* amorphous InGaZnO4 with a low mass density of 5.24 g cm⁻³, O atom (of a hydroxyl; neighbours Ga at 1.85 Å (which has 4 O), Zn at 2.04 Å (3 O); H at 0.984 Å; 0.98 Å from the defect) at interstitial H (charge -1; as a hydroxyl; nearest metals Ga at 2.3 Å, Zn at 2.6 Å, Ga at 2.7 Å, Ga at 3.0 Å and In at 3.6 Å): r2SCAN ΔSCF (remark: a learned potential made the glass; metals trap two of the electrons, and in HSE06 such forms are almost never as stable as charge +1; without the cell's charged background, about 0.2 eV higher per unit of positive charge) oxygen 1s core-level binding energy minus its mean value in the film without defects 1.52 eV